Computed values

At the DFT-LDA level, hexagonal YAlO₃ (space group #194) shows a relative energy vs. the Imma polymorph of 103.1 meV per atom.